| crystal | space group | system | method | magnetic moment within the atomic spheres of the uppermost Fe atoms [Bohr magnetons] |
|---|---|---|---|---|
| HfFeSi | Pnma | (001) surface, ending in Hf over Si | r²SCAN | 2.61 |
| perovskite FeTiO3 | Pnma | (100) surface, ending in 2 O over O | r2SCAN+U | 3.37 |